We ran rSCAN on a sheet of Ga2SeS (two layers, turned 180°, S over Se) (remark: doubtful) and found that its conduction band minimum below the vacuum level is 3.64 eV.

We ran PBE+D3(BJ)+SOC on an isolated sheet of Sb2Te3 and found that its conduction band minimum below the vacuum level is 4.38 eV.

When a sheet of InGaS2 (two layers, parallel, S over S) is calculated with PBEsol+D3(BJ) (remark: doubtful), the conduction band minimum below the vacuum level is 4.87 eV.

When an isolated sheet of WS2 (180°-twisted bilayer, S-on-W stacking) is calculated with PBEsol, the conduction band minimum below the vacuum level is 3.99 eV.

When a sheet of PtSe2 is calculated with LDA, the conduction band minimum below the vacuum level is 4.50 eV.

When a sheet of InTe (two layers, turned 180°, Te over a hollow) is calculated with PBE+D3(BJ), the conduction band minimum below the vacuum level is 4.03 eV.

We ran LDA on a sheet of ZrSeTe (two layers, parallel, Te over a hollow) (remark: doubtful) and found that its conduction band minimum below the vacuum level is 5.44 eV.

When an isolated sheet of ScInSTe2 (bilayer, one layer rotated by 180°, S over deeper-lying Te) is calculated with PBE+D2 (remark: doubtful), the conduction band minimum below the vacuum level is 4.66 eV.

When an isolated sheet of WSe2 (parallel bilayer, Se-on-Se stacking) is calculated with LDA, the conduction band minimum below the vacuum level is 3.87 eV.

We ran PBE+D3(BJ) on an isolated sheet of ZrS2 (parallel bilayer, S-on-Zr stacking) and found that its conduction band minimum below the vacuum level is 5.46 eV.

When an isolated sheet of WTe2 (bilayer, 0° twist, Te at the hollow site) is calculated with r2SCAN (remark: doubtful), the conduction band minimum below the vacuum level is 3.63 eV.

When an isolated sheet of GeBiSbTe4 (two monolayers stacked with a 180° twist, tellurium above deeper-lying tellurium) is calculated with HSE06 (remark: doubtful), the conduction band minimum below the vacuum level is 5.27 eV.